Simulation summary

compound	case	functional	remark	isotropic ⁶⁹Ga hyperfine coupling a [MHz]	axial ⁶⁹Ga hyperfine coupling b (A∥ = a + 2b) [MHz]
wurtzite gallium nitride	Mn_Ga, charge +2, spin 1, about C3v symmetry, nucleus: Ga with 4 N at 1.94 to 1.95 Å, 5.51 Å from the atom with the most spin, mean of 3 alike	r2SCAN on HSE06 geometries	the isotropic part lacks core polarization; in a test radical the isotropic part was over 25% off the all-electron value	1.03	0.10